{"formula": "MnPa2O6", "sg": "C2/c", "xc": "PBE+U", "maximum on-site magnetic moment [Bohr magnetons]": 4.36, "net magnetization [T]": 0.00, "energy gain of the FM state over the most stable alternative spin configuration [meV per magnetic atom]": -2}
{"formula": "GdHSe", "sg": "P-6m2", "xc": "r2SCAN", "maximum on-site magnetic moment [Bohr magnetons]": 6.86, "net magnetization [T]": 0.00, "energy gain of the FM state over the most stable alternative spin configuration [meV per magnetic atom]": -4}
{"formula": "BaLaRu2O6", "sg": "Cmmm", "xc": "r2SCAN", "remark": "the magnetic order is undecided", "maximum on-site magnetic moment [Bohr magnetons]": 0.85, "net magnetization [T]": 0.28, "absolute spin polarisation at the Fermi level [%]": 97, "energy gain of the FM state over the most stable alternative spin configuration [meV per magnetic atom]": 4}
{"formula": "TlCuNiF6", "sg": "F-43m", "xc": "r2SCAN+U", "maximum on-site magnetic moment [Bohr magnetons]": 1.65, "net magnetization [T]": 0.00, "absolute spin polarisation at the Fermi level [%]": 81}
{"formula": "GeVO4", "sg": "Pmmm", "xc": "r2SCAN+U", "remark": "the magnetic order is undecided", "maximum on-site magnetic moment [Bohr magnetons]": 0.84, "net magnetization [T]": 0.20}
{"formula": "Zr2Mn3Co3Ir2", "sg": "R3m", "xc": "r2SCAN", "maximum on-site magnetic moment [Bohr magnetons]": 3.75, "net magnetization [T]": 1.16, "absolute spin polarisation at the Fermi level [%]": 36, "energy gain of the FM state over the most stable alternative spin configuration [meV per magnetic atom]": 28}
{"formula": "Sm2Bi", "sg": "Pnma", "xc": "r2SCAN", "remark": "4f moments left out", "maximum on-site magnetic moment [Bohr magnetons]": 0.33, "net magnetization [T]": 0.13, "absolute spin polarisation at the Fermi level [%]": 45, "energy gain of the FM state over the most stable alternative spin configuration [meV per magnetic atom]": 20}
{"formula": "GdHfOs2", "sg": "Fm-3m", "xc": "r2SCAN", "maximum on-site magnetic moment [Bohr magnetons]": 7.03, "net magnetization [T]": 1.13, "absolute spin polarisation at the Fermi level [%]": 11, "energy gain of the FM state over the most stable alternative spin configuration [meV per magnetic atom]": 6}